DFT results

When rubidium potassium silver selenide (RbKAg2Se2) (P4mm, No. 99) is calculated with HSE06, the calculated E_gap is 1.40 eV.
When LiSnAs (R-3m) (-3% biaxial strain in the (10-10) plane) is calculated with PBEsol, the lowest Γ-point phonon frequency excluding acoustic modes (imaginary reported as negative) is 65.80 cm^-1.
We ran r²SCAN on cadmium mercury zinc telluride (Cd2Hg2Zn3Te7) (R3m, No. 160) and found that its E_form is -0.44 eV/atom.
When InGa5B2N8 (R3m, No. 160) is calculated with r2SCAN+SOC, the volume is 10.5 Å³/atom.